Calculated properties

## amorphous WO3 with 4.1 OH per nm² (a model of tungsten's native oxide) versus methylated amorphous SiO2 (a model of SiOCH), with 2.8 Si-CH3 and 1.4 OH per nm², initial uptake of bis(ethylcyclopentadienyl)ruthenium after the inhibitor trimethoxy(propyl)silane (100 Pa; a layer with a one-molecule gap in each cell wherever it stays), precursor at 10 Pa
transition-state theory on HSE06-D3(BJ)//r2SCAN+rVV10 (no better than guessing on published processes) results
remark: r2SCAN+rVV10 missed its lab check on sticking probabilities; first steps on ideal surfaces, not a film's selectivity; one patch of a glass that a learned potential made; the limits are for a further step that takes 1 s or no time; the slab may have a lower form; this approach missed its lab check on selectivity; uptake on SiOCH may be too high; uptake on oxidised W is rough
lower limit of log10 of the uptake rate on oxidised W over that on SiOCH (150 °C): 9.5
upper limit of log10 of the uptake rate on oxidised W over that on SiOCH (150 °C): 12.8

## bare (111) surface of Cu$_{2}$O, ordered monolayer of the thiol C10H5F17S (R-SH → RS* + H*, R = 1H,1H,2H,2H-perfluorodecyl, H* on a surface anion), 2.15 molecules per square nanometre, with 2 in the computational cell
rev-vdW-DF2 results
remark: not checked against measurements; a non-stoichiometric surface may be more stable; includes a rearrangement of the surface
reaction energy per molecule (from the uncoated surface and the gas, negative if favourable): -2.65 eV
reaction energy per area (from the uncoated surface and the gas, negative if favourable): -5.7 eV/nm²

## Y-doped monoclinic ZrO$_{2}$ (P21/c) with Y on 12.5% of cation sites and charge-compensating vacancies on 3.12% of O sites, fully relaxed Zr$_{28}$Y$_{4}$O$_{62}$ supercell, one special quasi-random structure
DFT (PBEsol) results
mean static permittivity (at fixed strain): 20.2
mean optical permittivity: 5.10
lowest principal static permittivity (at fixed strain): 17.4
middle principal static permittivity (at fixed strain): 20.7
highest principal static permittivity (at fixed strain): 22.5

## gaseous GaCl2(dmp), name: dichloro(3-dimethylaminopropyl)gallium
binary-encounter-Bethe (BEB) theory on Hartree-Fock orbitals with an ωB97M-V threshold results
remark: not checked against measurements
total electron-impact ionization cross section at 70 eV: 23.2 Å²
total electron-impact ionization cross section at 100 eV: 22.7 Å²
total electron-impact ionization cross section at 200 eV: 18.2 Å²
total electron-impact ionization cross section at 500 eV: 10.8 Å²
total electron-impact ionization cross section at 1000 eV: 6.65 Å²

## c-In$_{2}$O$_{3}$, N-N pair (NO–NO), charge +1, spin 1/2, about C2 symmetry, nucleus: O with 4 In at 2.16 to 2.22 Å, 3.44 Å from the atom with the most spin, mean of 2 alike
hybrid DFT (HSE06) results
isotropic ¹⁷O hyperfine coupling a: 2.62 MHz
axial ¹⁷O hyperfine coupling b (A∥ = a + 2b): 0.59 MHz
quadrupole coupling eQVzz/h of ¹⁷O: 1.41 MHz
field-gradient asymmetry η: 0.73
net spin on the atom (in its Voronoi cell): -0.003 electrons
net p spin on the atom (in its PAW sphere): -0.002 electrons

## a shorted capacitor of tetragonal (P4mm) PbTiO3 (001) between RuO2-ended SrRuO3(001) electrodes, 17 cation planes thick, ending in PbO, at -1% biaxial strain, cubic perovskite SrRuO3 strained to fit the film, abrupt single-domain model, planes counted from the interface that the polarization points away from
r2SCAN+rVV10 results
remark: not checked against measurements
mean cation Bader charge in cation plane 7: 1.43 e
mean cation Bader charge in cation plane 8: 2.30 e
mean cation Bader charge in cation plane 9: 1.43 e
mean cation Bader charge in cation plane 10: 2.30 e
mean cation Bader charge in cation plane 11: 1.43 e
mean cation Bader charge in cation plane 12: 2.30 e

## H-precovered Si(001)-(2×1), reaction site excepted, with one Ge atom in the subsurface directly under the site, reaction SiHCl3(g) → SiHCl2* + Cl* (dissociative adsorption) at the two atoms of one dimer (bare Si and bare Si), in-plane supercell area 2.36 nm²
r2SCAN+rVV10 results
remark: this method missed its lab check on barriers
activation barrier (from the adsorbed state): 0.17 eV
transition-state energy (relative to the separated reactants): -0.16 eV
reverse barrier: 2.25 eV
overall barrier (largest rise from any state to a later one): 0.17 eV

## the reaction SiI2OH* → SiIOH* + I* on CsCl-type RuSi(110)
non-spin-polarized r2SCAN+rVV10//rev-vdW-DF2 results
remark: the same calculation in rev-vdW-DF2 missed its lab check; these minima needn't be the lowest
forward barrier from the local minimum just before the transition state: 0.174 eV
reverse barrier from the local minimum just after the transition state: 0.017 eV

## Ru(acac)3 adsorbed on 4H-SiC(0001), with one OH on each top Si atom, molecular adsorbate, areal density 0.56 nm⁻²
ωB97M-V//r2SCAN+rVV10 results
remark: not checked against measurements; an idealized termination
adsorption energy (negative if bound): -0.82 eV

## the reaction SiHN(C(CH3)(NCH3))(CH3)* → SiN(C(CH3)(NCH3))(CH3)* + H* on Co/Si-terminated CoSi(100)
rev-vdW-DF2 results
Si-H distance in the transition state (breaking bond): 2.44 Å
magnitude of the transition state's imaginary frequency (rigid slab): 265 cm-1
net Bader charge on the adsorbate in the transition state: 0.23 e
zero-point correction to the forward barrier: -0.04 eV

## wurtzite Al0.67Sc0.33N with Y on 8.33% of the cation sites, (0001) film at +3% biaxial strain, one quasi-random Al28Sc16Y4N48 cell, uniform polarization reversal through the layered hexagonal structure
r2SCAN+rVV10 results
spontaneous polarization (half the charge switched along c): 76.8 μC/cm²
mean travel of the anions relative to the cations: 0.739 Å
effective charge of an anion over its travel: -3.16 e

## electron-induced heterolytic cleavage YF$_{2}$ → YF⁺ + F⁻ in the gas phase
PBE0-D3(BJ)//ωB97X-D3(BJ) results
remark: not checked against measurements
thermochemical threshold energy at 0 K: 9.62 eV